DFT results

* the reaction MoO2(C2H5)I* + H* → MoO2I* + C2H6* on Mo(110): harmonic transition-state theory on r2SCAN+rVV10//rev-vdW-DF2 (remark: the same calculation in rev-vdW-DF2 missed its lab check on barriers; a bond is so stretched that an adsorbate may be little more than its pieces; only an estimate, as no saddle converged) log₁₀(k_−1/s⁻¹), reverse step, per site with θ = 1 for each reacting adsorbate, T = 300 °C 6.8
* surface decomposition of SiBr2I2* to SiBrI2* + Br* on the Si termination of tetragonal-phase MoSi2(112): harmonic transition-state theory on r2SCAN+rVV10//rev-vdW-DF2 (remark: the same calculation in rev-vdW-DF2 missed its lab check on barriers; the barrier may be far too high, as the path may not begin at the reactant's lowest pose; the saddle is mainly another motion than the bond's breaking) log₁₀(k_−1/s⁻¹), reverse step, per site with θ = 1 for each reacting adsorbate, T = 300 °C -5.9, log10 γ at 300 °C, γ = reaction probability per gas-surface collision -1.9